DFT results

Within LDA, monoclinic MnBPb in No. 11 is found to have a magnetic moment of 0.98 μ_B/atom.